We ran hybrid DFT (HSE06) on a chemically disordered alloy of AlSb$_{1-x}$P$_x$ (x = 0.364) in F$\bar{4}$3m, no. 216 and found that its calculated VBM–CBM gap is 1.66 eV.
We ran DFT (r2SCAN) on the Li$_{Al}$-Zn$_{Al}$ associate in wurtzite AlN in P6$_3$mc, no. 186 and found that its lowest energy found at a separation of 4.37 Å relative to the nearest-neighbor pair (charge state -3) is -0.48 eV.
When the point defect v$_{Si}$ in BaN$_2$Si in Cmce, no. 64 (defect formation energy minimized over growth conditions) is calculated with r²SCAN with HSE06 band edges, the formation energy (charge -3, Fermi level at VBM) is 11.05 eV and the formation energy (charge -4, Fermi level at VBM) is 13.30 eV.
When the point defect Ti$_{Al}$ in YAG (Al$_5$O$_{12}$Y$_3$) (site 16a: 0 0 0) is calculated with hybrid DFT (HSE06), the zero-phonon line for hole capture in charge state 0 is 4.10 eV, the Franck–Condon shift for hole capture at charge 0 is 1.17 eV, the average phonon energy for hole capture in charge state 0 is 80 meV, the Huang–Rhys factor S (lower bound, hole capture, q = 0) is 14.6, the classical hole capture barrier (q = 0) is 1.84 eV and the photoluminescence peak energy for radiative recombination of a valence-band hole with the defect in charge state 0 is 2.93 eV.